Computed values

## Si segregant at the Σ11 (113)[1-10] STGB in fcc Ir, one solute atom per 0.86 nm²
r2SCAN results
remark: not checked against measurements
E_seg^FS (substitutional site in bulk Ir → as-cleaved surface site, negative = bound): -1.36 eV

## Ti at the Ir(111)/β-Si3N4(0001) coincidence interface, one solute atom per 1.60 nm², matched at 25:3 surface cells, rotated by 30°, Si3N4 strained by 3.2% and 3.2%
r2SCAN results
remark: not checked against measurements; an idealized interface, with no sites tried inside the Si3N4; includes a transfer of charge that parted faces wouldn't have
E_seg,FS (solute, bulk Ir substitutional site to Si3N4 fracture surface, negative if bound): 1.79 eV

## interfacial Co in the Ir(111)/N-TiN(111) coincidence interface (N-terminated TiN), one solute atom per 1.02 nm², matched at 16:13 surface cells, rotated by 13.9°, TiN strained by 0.8% and 0.8%
r2SCAN results
remark: not checked against measurements; an idealized interface, with no sites tried inside the TiN
E_seg,FS (solute, bulk Ir substitutional site to TiN fracture surface, negative if bound): -0.54 eV